Simulation summary

Within HSE06 ΔSCF on r2SCAN+rVV10 geometries, a surface Hf atom (bonded to 5 O, and to Cl of the adsorbate; 1.7 Å below the adsorbate-free surface's top heavy atom) beside reacted HfCl4 (split into Cl3Hf (on Hf and O) and Cl (on Hf)) on clean a-HfO₂ slab (coverage 0.84 per nm²) (remark: its lab check passed, but had no case like this; one small patch, and a learned potential made the glass; its calibration, in a metal, may not carry over; other products may be lower; less sure for a transition metal in a compound) is found to have a Hf 4f7/2 binding energy (referenced to the vacuum level of the adsorbate-free surface, calibrated to one measured line) of 22.07 eV.